First-principles data

r²SCAN+rVV10 run on tetragonal (P42/nmc) ZrO2 with Sr on 3.12% of the cation sites and Mo on 3.12% of the cation sites, stress-free, one quasi-random Zr30SrMoO64 cell finished: mean bond length around Mo = 1.794 Å